First-principles data

DFT (r2SCAN) gives the (10-10) CrRu11AlGe11 surface [P3, No. 143] a surface energy of 1.85 J/m².